Computed values

[HISS] Mg3BeN2O (space group P4/mmm): lowest q = 0 optical phonon frequency ν_opt (minus sign if imaginary) = 187.7 1/cm
[WC] Mo2ZnO4 (space group Fd-3m), +1.5% uniaxial strain along [110]: N(E) within ~0.4 eV of EF = 0.511 states/eV per atom
[PBEsol] NaLuTe2 (space group R-3m) (remark: without LO-TO splitting): top zone-centre optical mode = 159 1/cm
[r2SCAN] Rh2Zn3Pt3 (space group C222): ΔHf = -0.3 eV/atom
[PBEsol] InGaPAs (space group Pmm2): volume = 24 Å³ per atom
[PET-OMat-S (machine-learned potential)] Fe2Co2Sn (space group R-3m): volume = 13 Å³ per atom
[HSE06] Sc3Y2Ga2N7 (space group R3m), on the lattice of Sc3In2Ga2N7: calculated lowest direct band-gap energy E_dir = 1.996 eV
[r2SCAN] ZnSiPBi (space group Cc): transverse acoustic velocity vT in polycrystalline form = 2.601 km/s, Debye temperature from elastic wave velocities = 298.5 K